Relaxed structures from a DFT study of these cases:
- a Si dangling bond (backed by two N and one O) with added S near the interface of SiO2 on Si3N4
- a Si dangling bond (backed by two N and one O) near the interface of SiO2 on Si3N4

They can include metastable forms and reference structures, such as a clean host or a free molecule. Learned potentials proposed many of the starting structures, and made any amorphous part.

A periodic cell (H10N81O75SSi97, charge +1), relaxed in HSE06:
264
Lattice="11.3 0 0 0 11.3 0 0.0291 0.0511 25.4063" pbc="T T T"
Si 6.839 8.653 0.242
O 6.299 10.183 0.163
Si 3.189 9.754 0.321
O 9.04 5.871 0.359
N 1.784 6.491 0.351
N 10.703 7.897 0.445
O 10.411 10.63 0.409
O 4.956 5.96 0.774
N 4.164 8.396 0.828
Si 9.678 2.124 0.914
O 11.08 2.865 0.9
N 1.651 9.289 0.897
Si 1.199 1.96 1.047
Si 6.092 4.861 1.053
N 3.758 11.165 1.115
N 8.222 2.967 1.29
Si 3.472 3.841 1.311
Si 5.479 10.902 1.313
Si 10.015 6.622 1.404
N 6.253 1.013 1.713
O 2.569 2.534 1.665
N 5.096 3.527 1.692
N 6.605 7.981 1.825
N 11.205 5.498 1.988
Si 1.526 6.131 1.968
Si 10.643 11.08 1.981
N 9.28 0.848 2.05
N 0.682 0.868 2.235
Si 7.737 1.507 2.239
N 2.71 4.952 2.336
N 7.086 5.312 2.398
Si 5.007 8.416 2.387
Si 1.322 9.171 2.6
Si 5.475 2.183 2.735
N 5.182 10.052 2.823
Si 7.953 3.95 2.864
Si 7.388 6.959 2.947
N 9.144 7.11 2.886
N 10.998 9.723 2.913
Si 3.741 11.025 2.912
H 10.286 9.005 2.987
N 1.481 7.524 3.085
Si 10.974 4.613 3.441
N 7.038 2.586 3.452
H 3.613 6.877 3.485
N 2.377 10.179 3.533
N 4.289 1.281 3.643
N 0.867 3.416 3.726
N 9.469 3.817 3.672
N 4.4 7.47 3.693
Si 0.721 1.691 3.864
Si 2.376 4.23 3.852
H 9.748 1.873 4.153
N 10.488 1.282 4.49
Si 9.648 6.706 4.522
N 11.15 5.978 4.624
N 6.823 7.363 4.573
N 2.409 5.651 4.733
Si 1.34 6.902 4.736
N 1.964 1.128 4.921
N 3.423 3.514 4.996
Si 3.521 1.855 5.133
N 8.421 5.519 5.063
Si 1.893 10.701 5.129
H 7.387 2.458 5.24
Si 5.239 7.188 5.166
Si 9.029 3.995 5.453
N 0.329 10.393 5.691
Si 10.291 0.284 5.808
N 9.26 7.74 5.844
Si 7.781 6.814 5.911
N 8.068 2.689 5.964
Si 3.304 4.978 5.969
N 4.87 5.642 6.013
N 1.855 7.679 6.216
N 3.08 10.123 6.245
N 8.924 10.653 6.271
H 10.833 5.003 6.368
H 5.556 10.651 6.425
N 10.164 4.296 6.646
N 5.067 8.253 6.552
N 4.186 1.516 6.689
Si 3.359 8.503 6.804
Si 9.295 9.055 6.897
Si 4.288 11.112 6.982
N 10.729 0.825 7.339
N 2.283 5.154 7.374
Si 5.793 5.247 7.432
N 7.005 6.526 7.383
Si 0.353 10.613 7.404
Si 7.477 2.467 7.566
N 6.071 3.523 7.645
N 7.698 9.134 7.731
Si 1.833 6.776 7.753
Si 7.984 10.871 7.753
N 6.801 0.85 7.915
Si 6.332 8.11 7.853
N 10.756 9.252 7.952
N 1.639 0.19 8.14
Si 4.685 2.531 8.097
Si 10.261 3.776 8.244
N 0.593 3.141 8.254
N 3.172 7.673 8.325
Si 0.544 1.477 8.419
N 8.94 2.694 8.502
Si 1.963 4.047 8.635
N 4.219 10.828 8.703
N 4.908 5.525 8.846
N 3.272 3.071 8.879
N 0.589 6.932 8.945
Si 5.669 0.353 9.24
N 8.887 11.139 9.183
Si 0.241 8.583 9.309
Si 4.306 6.999 9.444
Si 2.596 10.954 9.439
N 5.628 8.126 9.459
Si 9.42 1.435 9.579
N 10.228 4.844 9.581
H 5.276 4.966 9.606
N 5.101 1.843 9.707
N 1.69 9.534 9.862
N 11.099 1.252 9.97
H 9.382 4.81 10.13
N 1.714 4.813 10.164
Si 0.252 5.723 10.211
N 6.479 10.627 10.285
Si 3.571 2.285 10.42
N 2.413 0.983 10.663
Si 8.062 11.16 10.675
Si 5.879 9.122 10.842
N 10.909 8.665 10.896
N 8.45 1.557 10.969
N 3.869 6.481 11.03
H 8.806 7.022 11.046
Si 0.657 0.846 11.376
Si 2.934 5.011 11.352
Si 1.178 9.198 11.467
N 3.683 3.47 11.704
N 11.177 6.237 11.843
Si 9.978 7.522 11.777
O 7.061 8.731 11.916
N 4.481 9.162 11.901
N 8.719 10.743 12.225
Si 3.773 7.628 12.315
N 0.958 10.665 12.271
N 2.047 8.004 12.394
Si 9.095 1.157 12.484
N 10.796 1.581 12.589
O 2.242 5.409 12.777
O 5.617 4.74 12.936
Si 1.163 6.608 12.938
Si 7.449 9.928 12.993
N 6.102 11.055 13.014
Si 4.545 3.531 13.247
N 9.62 8.153 13.326
Si 4.624 10.239 13.3
H 10.192 8.966 13.525
O 3.277 11.121 13.497
O 5.427 2.236 13.567
O 8.056 1.63 13.659
N 4.664 7.052 13.749
Si 1.72 10.744 13.792
Si 6.524 1.14 13.937
Si 6.017 5.962 13.92
O 7.464 6.75 13.902
Si 0.131 1.88 14.126
O 1.206 3.074 14.169
O 0.852 6.887 14.515
Si 8.418 7.942 14.526
O 0.941 0.565 14.616
O 3.616 3.727 14.602
N 7.577 9.442 14.64
O 1.539 9.425 14.672
N 4.858 9.551 14.883
O 10.274 2.173 15.192
Si 4.528 7.925 15.236
O 6.195 5.168 15.333
O 6.404 0.533 15.45
Si 2.254 3.296 15.398
Si 1.548 8.026 15.46
Si 6.295 10.196 15.614
O 3.065 7.631 15.832
O 9.116 7.786 15.971
O 2.419 1.895 16.25
O 5.653 7.421 16.317
O 1.539 4.394 16.405
Si 6.341 5.991 16.712
Si 10.26 2.016 16.792
O 10.511 5.826 16.832
O 0.838 8.259 16.884
O 8.767 1.595 17.162
Si 9.303 6.813 17.243
O 6.166 9.983 17.227
O 0.091 0.983 17.278
O 7.832 6.114 17.335
Si 1.696 0.918 17.379
Si 0.236 4.696 17.36
O 10.613 3.396 17.516
O 1.97 10.598 17.495
O 5.474 5.176 17.763
Si 1.227 9.272 18.101
O 4.681 2.84 18.388
Si 7.982 1.83 18.538
O 7.276 3.285 18.59
Si 5.847 10.807 18.588
O 4.398 0.205 18.724
O 6.864 0.724 18.695
O 2.273 1.595 18.738
Si 5.806 3.949 18.74
O 9.653 7.534 18.671
O 0.665 5.128 18.843
O 11.105 9.704 18.754
Si 3.839 1.672 19.126
O 2.113 8.428 19.197
Si 9.974 8.867 19.555
O 9.054 1.561 19.715
O 8.562 9.613 19.787
O 6.03 9.885 19.914
O 5.752 4.651 20.19
O 3.845 6.591 20.236
Si 0.787 4.988 20.437
Si 2.511 7.497 20.476
O 3.946 2.113 20.68
O 1.894 3.841 20.686
Si 7.356 9.901 20.841
O 1.32 6.458 20.906
Si 4.846 5.631 21.093
O 10.578 8.783 21.08
Si 8.964 1.037 21.235
O 10.705 4.515 21.195
O 7.658 0.081 21.487
Si 3.157 3.256 21.497
O 10.227 0.109 21.627
O 2.86 8.479 21.733
O 4.014 4.549 21.981
O 5.796 6.554 21.999
O 7.214 8.793 22.015
O 8.958 2.448 22.054
Si 10.822 10.001 22.147
Si 10.055 3.614 22.399
O 1.101 10.296 22.383
O 2.629 2.479 22.791
Si 6.768 7.487 22.87
Si 2.165 9.232 22.967
O 11.232 2.724 23.057
O 8.076 6.646 23.322
O 9.361 4.553 23.513
O 10.13 9.543 23.539
Si 1.389 2.954 23.669
O 1.434 4.63 23.759
O 1.253 8.176 23.805
O 3.643 6.576 24.002
O 3.19 9.851 24.081
Si 8.354 5.461 24.386
N 6.056 7.849 24.39
Si 2.52 5.523 24.575
O 1.514 1.875 24.89
S 8.193 2.363 24.944
O 6.948 4.84 25.025
Si 4.661 7.214 25.122
Si 9.93 9.297 25.111
O 3.345 4.257 25.177
Si 1.059 8.01 25.391
O 8.417 8.889 25.365

A periodic cell (H10N81O75SSi97, net moment 1 μB), relaxed in HSE06:
264
Lattice="11.3 0 0 0 11.3 0 0.0291 0.0511 25.4063" pbc="T T T"
Si 6.854 8.625 0.246
O 6.298 10.147 0.161
O 9.018 5.863 0.349
Si 3.205 9.722 0.317
N 1.784 6.465 0.354
N 10.709 7.85 0.432
O 10.463 10.554 0.384
Si 9.535 2.203 0.71
O 10.999 2.882 0.842
O 5.002 5.914 0.782
N 4.183 8.36 0.818
N 1.663 9.26 0.884
Si 1.104 2.007 1.019
Si 6.123 4.781 1.082
N 3.764 11.138 1.1
Si 3.456 3.822 1.321
Si 5.495 10.906 1.302
N 8.267 3.095 1.355
Si 10.002 6.593 1.404
O 2.497 2.552 1.644
N 6.242 1.031 1.667
N 5.066 3.504 1.727
N 6.616 7.964 1.831
N 9.232 0.856 1.904
Si 10.597 11.118 1.93
N 11.195 5.486 2.007
Si 1.514 6.123 1.974
Si 7.738 1.593 2.135
N 0.65 0.889 2.21
N 2.71 4.958 2.343
N 7.09 5.282 2.438
Si 5.019 8.41 2.379
Si 1.293 9.183 2.581
Si 5.486 2.16 2.745
N 5.184 10.046 2.814
Si 8.008 3.9 2.85
N 9.139 7.093 2.89
N 10.977 9.759 2.886
Si 3.738 11.013 2.893
Si 7.38 6.921 2.952
H 10.267 9.039 2.959
N 1.46 7.533 3.08
N 7.035 2.556 3.457
Si 10.965 4.612 3.47
H 3.622 6.862 3.465
N 2.364 10.179 3.518
N 4.272 1.264 3.639
N 0.862 3.418 3.739
N 4.39 7.474 3.688
Si 0.698 1.689 3.825
N 9.479 3.84 3.765
Si 2.367 4.232 3.851
H 9.728 1.885 4.119
N 10.457 1.273 4.45
Si 9.639 6.711 4.53
N 11.145 5.992 4.647
N 6.811 7.379 4.578
N 2.398 5.657 4.735
Si 1.33 6.91 4.727
N 1.938 1.133 4.908
N 3.413 3.516 4.999
Si 3.5 1.853 5.114
N 8.417 5.551 5.11
Si 1.875 10.709 5.105
H 7.414 2.462 5.218
Si 5.229 7.197 5.158
Si 9.021 4.026 5.48
N 0.31 10.402 5.681
Si 10.273 0.302 5.784
N 9.25 7.774 5.841
Si 7.769 6.848 5.919
N 8.062 2.708 5.977
Si 3.295 4.98 5.962
N 4.855 5.655 6.017
N 1.845 7.687 6.214
N 3.056 10.134 6.241
N 8.909 10.675 6.274
H 10.816 5.035 6.4
H 5.539 10.66 6.426
N 5.049 8.265 6.551
N 4.162 1.523 6.686
N 10.148 4.33 6.684
Si 3.341 8.514 6.796
Si 9.281 9.077 6.891
Si 4.266 11.121 6.972
N 10.717 0.844 7.322
N 2.272 5.161 7.375
Si 5.781 5.264 7.429
N 6.988 6.549 7.392
Si 0.339 10.631 7.386
Si 7.46 2.484 7.561
N 6.052 3.536 7.651
Si 1.822 6.783 7.744
N 7.68 9.154 7.733
Si 7.967 10.888 7.747
Si 6.313 8.129 7.846
N 6.784 0.863 7.917
N 10.744 9.274 7.953
N 1.619 0.202 8.141
Si 4.666 2.538 8.086
N 0.574 3.153 8.275
Si 10.241 3.793 8.264
N 3.157 7.683 8.325
Si 0.521 1.489 8.411
N 8.918 2.71 8.518
Si 1.948 4.057 8.633
N 4.203 10.836 8.698
N 4.896 5.536 8.847
N 3.256 3.079 8.88
N 0.576 6.941 8.942
Si 5.652 0.363 9.233
N 8.865 11.155 9.185
Si 0.231 8.595 9.3
Si 4.291 7.01 9.437
Si 2.582 10.964 9.43
N 5.609 8.141 9.458
Si 9.401 1.448 9.583
N 10.214 4.853 9.61
H 5.268 4.978 9.605
N 5.084 1.85 9.705
N 1.682 9.541 9.861
N 11.08 1.255 9.969
N 1.705 4.825 10.166
H 9.38 4.807 10.174
Si 0.244 5.735 10.21
N 6.458 10.642 10.293
Si 3.556 2.291 10.413
N 2.4 0.988 10.665
Si 8.042 11.172 10.675
Si 5.864 9.132 10.838
N 10.902 8.673 10.892
N 8.435 1.566 10.98
N 3.861 6.487 11.029
H 8.797 7.031 11.048
Si 2.926 5.017 11.349
Si 0.647 0.848 11.367
Si 1.172 9.203 11.461
N 3.671 3.473 11.705
N 11.169 6.248 11.846
Si 9.972 7.532 11.773
O 7.046 8.736 11.914
N 4.47 9.165 11.906
N 8.704 10.746 12.225
Si 3.765 7.63 12.312
N 0.948 10.667 12.27
N 2.039 8.01 12.396
Si 9.083 1.156 12.488
N 10.786 1.583 12.587
O 2.236 5.416 12.778
O 5.616 4.736 12.923
Si 1.156 6.613 12.935
Si 7.437 9.928 12.994
N 6.09 11.054 13.025
Si 4.54 3.532 13.243
N 9.613 8.165 13.321
Si 4.613 10.235 13.306
H 10.18 8.982 13.517
O 3.267 11.118 13.509
O 5.422 2.238 13.577
O 8.049 1.621 13.674
N 4.663 7.046 13.743
Si 1.706 10.742 13.791
Si 6.513 1.136 13.948
Si 6.018 5.959 13.905
O 7.463 6.752 13.888
Si 0.129 1.885 14.117
O 1.216 3.069 14.157
O 0.842 6.885 14.513
Si 8.415 7.942 14.52
O 0.925 0.564 14.613
O 3.615 3.735 14.604
N 7.567 9.438 14.643
O 1.525 9.425 14.674
N 4.849 9.538 14.886
O 10.282 2.204 15.184
Si 4.525 7.91 15.233
O 6.21 5.157 15.311
Si 2.254 3.29 15.395
O 6.387 0.523 15.46
Si 1.54 8.022 15.455
Si 6.281 10.185 15.621
O 3.058 7.62 15.821
O 9.116 7.77 15.962
O 2.425 1.881 16.231
O 5.641 7.392 16.316
O 1.528 4.367 16.418
Si 6.344 5.965 16.701
Si 10.252 2.011 16.78
O 10.507 5.798 16.813
O 0.839 8.245 16.883
O 8.75 1.581 17.107
Si 9.308 6.793 17.231
O 6.143 9.953 17.23
O 0.089 0.977 17.255
O 7.833 6.1 17.326
Si 1.694 0.908 17.361
Si 0.224 4.676 17.376
O 10.597 3.377 17.534
O 1.968 10.588 17.476
O 5.491 5.119 17.736
Si 1.232 9.263 18.096
O 4.706 2.793 18.378
Si 7.987 1.778 18.505
O 7.298 3.242 18.6
Si 5.839 10.77 18.604
O 6.845 0.697 18.656
O 2.277 1.583 18.717
Si 5.825 3.908 18.735
O 9.677 7.504 18.654
O 11.107 9.69 18.741
O 4.388 0.166 18.761
O 0.632 5.118 18.86
Si 3.839 1.647 19.125
O 2.13 8.431 19.186
Si 9.989 8.836 19.548
O 9.088 1.43 19.625
O 8.566 9.555 19.768
O 6.048 9.849 19.925
O 5.761 4.636 20.168
O 3.865 6.589 20.199
Si 0.765 5.002 20.462
Si 2.535 7.496 20.466
O 3.925 2.118 20.666
O 1.853 3.833 20.703
Si 7.383 9.849 20.848
O 1.34 6.466 20.892
Si 4.857 5.626 21.068
O 10.603 8.742 21.06
Si 9.006 0.989 21.177
O 10.672 4.607 21.246
Si 3.14 3.259 21.493
O 7.694 11.342 21.455
O 10.263 0.058 21.571
O 2.89 8.464 21.726
O 8.996 2.466 21.865
O 4.003 4.557 21.942
O 5.804 6.544 21.974
O 7.269 8.729 22.016
Si 10.841 9.96 22.138
Si 10.053 3.59 22.384
O 1.119 10.256 22.371
O 2.662 2.483 22.8
O 11.289 2.721 22.931
Si 6.81 7.416 22.877
Si 2.186 9.201 22.97
O 8.083 6.493 23.287
O 10.144 9.474 23.511
O 9.299 4.313 23.634
Si 1.395 2.951 23.652
O 1.443 4.627 23.748
O 1.275 8.139 23.798
O 3.665 6.547 24.013
O 3.209 9.825 24.074
S 8.889 1.256 24.414
Si 8.325 5.348 24.42
N 6.098 7.793 24.391
Si 2.531 5.505 24.584
O 1.481 1.884 24.87
O 6.925 4.744 25.021
Si 4.699 7.161 25.137
Si 9.945 9.251 25.095
O 3.347 4.24 25.182
O 8.426 8.861 25.339
Si 1.066 7.982 25.388

A periodic cell (H10N81O75SSi97, charge -1), relaxed in HSE06:
264
Lattice="11.3 0 0 0 11.3 0 0.0291 0.0511 25.4063" pbc="T T T"
O 6.265 10.128 0.166
O 9.012 5.856 0.346
N 1.777 6.465 0.349
Si 6.85 8.623 0.256
Si 3.198 9.707 0.329
N 10.696 7.853 0.433
O 10.513 10.539 0.413
Si 9.435 2.109 0.544
O 10.908 2.815 0.806
O 5.014 5.895 0.773
N 4.171 8.339 0.828
N 1.659 9.247 0.892
Si 1.032 2.01 1.006
Si 6.131 4.748 1.062
N 3.748 11.125 1.109
N 8.237 3.046 1.335
Si 3.435 3.807 1.312
Si 5.481 10.898 1.308
Si 9.998 6.587 1.395
O 2.437 2.567 1.625
N 6.216 1.017 1.677
N 5.046 3.488 1.717
N 6.61 7.951 1.839
Si 10.572 11.115 1.946
N 9.203 0.805 1.992
N 11.199 5.481 1.993
Si 1.514 6.121 1.968
Si 7.73 1.559 2.123
N 0.628 0.895 2.23
N 2.718 4.963 2.343
N 7.092 5.255 2.425
Si 5.014 8.399 2.383
Si 1.279 9.179 2.585
Si 5.481 2.153 2.744
Si 8.011 3.858 2.813
N 5.168 10.033 2.824
Si 7.377 6.889 2.942
N 9.133 7.069 2.893
N 10.974 9.755 2.913
Si 3.725 11.006 2.896
H 10.264 9.034 2.97
N 1.461 7.527 3.081
Si 10.96 4.599 3.446
N 7.023 2.541 3.46
H 3.631 6.835 3.466
N 2.353 10.175 3.526
N 4.252 1.26 3.642
N 0.867 3.424 3.741
N 9.475 3.846 3.736
N 4.386 7.462 3.695
H 9.695 1.483 3.849
Si 0.684 1.697 3.825
Si 2.368 4.234 3.846
N 10.456 1.31 4.493
Si 9.636 6.685 4.529
N 11.148 5.981 4.642
N 6.814 7.343 4.581
N 2.401 5.655 4.74
Si 1.326 6.902 4.719
N 1.919 1.135 4.928
N 3.408 3.511 5.004
Si 3.487 1.847 5.112
N 8.433 5.524 5.141
Si 1.865 10.707 5.105
H 7.405 2.446 5.198
Si 5.232 7.181 5.155
Si 9.034 3.977 5.444
N 0.311 10.382 5.701
Si 10.28 0.295 5.788
N 9.247 7.761 5.842
Si 7.774 6.821 5.923
N 8.047 2.69 5.967
Si 3.293 4.971 5.962
N 4.852 5.646 6.027
N 1.844 7.679 6.214
N 3.054 10.129 6.243
H 10.865 4.944 6.342
N 8.913 10.668 6.277
H 5.537 10.654 6.432
N 5.05 8.257 6.549
N 10.184 4.257 6.643
N 4.156 1.518 6.691
Si 3.341 8.508 6.788
Si 9.279 9.065 6.885
Si 4.261 11.116 6.971
N 10.72 0.834 7.331
N 2.271 5.154 7.38
Si 5.78 5.255 7.432
N 6.987 6.54 7.401
Si 0.338 10.618 7.395
Si 7.459 2.476 7.548
N 6.051 3.528 7.66
Si 1.823 6.778 7.739
N 7.679 9.149 7.735
Si 7.968 10.88 7.743
Si 6.312 8.121 7.84
N 6.784 0.855 7.919
N 10.737 9.266 7.966
Si 4.667 2.53 8.085
N 1.62 0.189 8.152
Si 10.248 3.776 8.238
N 0.582 3.139 8.288
N 3.157 7.679 8.324
Si 0.525 1.477 8.416
N 8.917 2.704 8.513
Si 1.952 4.049 8.635
N 4.204 10.829 8.702
N 3.261 3.075 8.886
N 4.895 5.528 8.852
N 0.583 6.936 8.948
Si 5.653 0.356 9.231
N 8.863 11.15 9.186
Si 0.232 8.587 9.303
Si 4.29 7.004 9.433
Si 2.587 10.954 9.435
N 5.609 8.135 9.458
Si 9.401 1.444 9.578
N 10.217 4.847 9.583
H 5.266 4.971 9.611
N 5.085 1.841 9.709
N 1.686 9.533 9.869
N 11.079 1.245 9.974
H 9.368 4.819 10.127
N 1.703 4.815 10.171
Si 0.242 5.726 10.203
N 6.457 10.637 10.297
Si 3.559 2.283 10.414
N 2.402 0.981 10.672
Si 8.042 11.168 10.673
Si 5.862 9.125 10.834
N 10.904 8.666 10.898
N 8.437 1.561 10.981
N 3.858 6.481 11.028
H 8.796 7.026 11.051
Si 2.925 5.011 11.348
Si 0.648 0.842 11.368
Si 1.172 9.197 11.465
N 3.675 3.469 11.707
N 11.167 6.237 11.844
Si 9.974 7.524 11.774
O 7.041 8.729 11.916
N 4.468 9.159 11.906
N 8.701 10.739 12.226
Si 3.765 7.622 12.31
N 0.948 10.661 12.275
N 2.039 8.003 12.4
Si 9.084 1.149 12.487
N 10.786 1.576 12.592
O 2.236 5.41 12.779
O 5.627 4.73 12.921
Si 1.154 6.606 12.934
Si 7.433 9.922 12.993
N 6.087 11.049 13.025
Si 4.546 3.529 13.24
N 9.616 8.159 13.322
Si 4.611 10.227 13.305
H 10.18 8.98 13.512
O 3.267 11.114 13.513
O 5.426 2.234 13.578
O 8.05 1.611 13.677
N 4.667 7.036 13.741
Si 1.706 10.739 13.794
Si 6.026 5.954 13.904
O 7.469 6.749 13.888
Si 6.513 1.127 13.95
Si 0.134 1.884 14.119
O 1.231 3.06 14.145
O 0.839 6.883 14.512
Si 8.418 7.941 14.523
O 0.923 0.559 14.618
O 3.624 3.736 14.602
N 7.565 9.433 14.643
O 1.529 9.42 14.676
N 4.846 9.527 14.882
O 10.295 2.224 15.188
Si 4.526 7.898 15.232
O 6.223 5.15 15.308
Si 2.26 3.292 15.39
O 6.383 0.514 15.46
Si 1.541 8.017 15.457
Si 6.275 10.176 15.624
O 3.058 7.607 15.815
O 9.121 7.776 15.964
O 2.427 1.886 16.23
O 5.641 7.377 16.314
O 1.533 4.377 16.401
Si 6.355 5.954 16.702
Si 10.258 2.029 16.787
O 10.514 5.807 16.812
O 0.846 8.247 16.885
O 8.752 1.612 17.099
Si 9.318 6.802 17.24
O 6.122 9.937 17.229
O 0.091 0.988 17.253
O 7.844 6.104 17.323
Si 1.697 0.916 17.365
Si 0.24 4.691 17.377
O 10.617 3.39 17.542
O 1.966 10.596 17.47
O 5.511 5.098 17.732
Si 1.235 9.27 18.101
O 4.717 2.79 18.387
Si 7.996 1.76 18.513
O 6.824 0.703 18.595
O 7.313 3.23 18.633
Si 5.831 10.769 18.601
O 2.281 1.593 18.716
O 9.684 7.516 18.657
O 11.109 9.694 18.739
O 4.379 0.164 18.765
Si 5.842 3.9 18.752
O 0.669 5.146 18.846
Si 3.842 1.65 19.136
O 2.148 8.449 19.181
O 9.088 1.336 19.602
Si 9.99 8.851 19.563
O 8.559 9.552 19.773
O 6.05 9.862 19.925
O 5.767 4.651 20.169
O 3.879 6.608 20.201
Si 0.787 5.024 20.456
Si 2.551 7.518 20.47
O 3.929 2.122 20.674
O 1.885 3.857 20.678
O 1.357 6.49 20.884
Si 7.383 9.873 20.859
Si 4.865 5.64 21.076
O 10.608 8.767 21.068
Si 9.004 1.021 21.203
O 10.703 4.644 21.227
O 7.681 0.068 21.445
Si 3.146 3.271 21.5
O 10.258 0.075 21.582
O 9.014 2.566 21.698
O 2.894 8.489 21.727
O 4.015 4.565 21.945
O 5.81 6.562 21.973
O 7.256 8.753 22.023
Si 10.833 9.984 22.162
Si 10.053 3.612 22.356
O 1.117 10.269 22.385
O 2.654 2.495 22.797
O 11.293 2.731 22.878
Si 6.808 7.437 22.888
Si 2.181 9.21 22.981
O 8.082 6.527 23.294
O 10.146 9.464 23.522
Si 1.373 2.952 23.643
O 9.333 4.392 23.576
O 1.437 4.632 23.738
O 1.274 8.138 23.797
O 3.662 6.546 24.012
O 3.208 9.821 24.085
S 8.752 1.261 24.33
Si 8.332 5.353 24.403
N 6.089 7.797 24.397
Si 2.523 5.505 24.58
O 1.462 1.892 24.862
O 6.93 4.746 24.997
Si 4.699 7.148 25.143
Si 9.933 9.284 25.11
O 3.34 4.242 25.176
Si 1.049 7.981 25.388
O 8.421 8.867 25.361
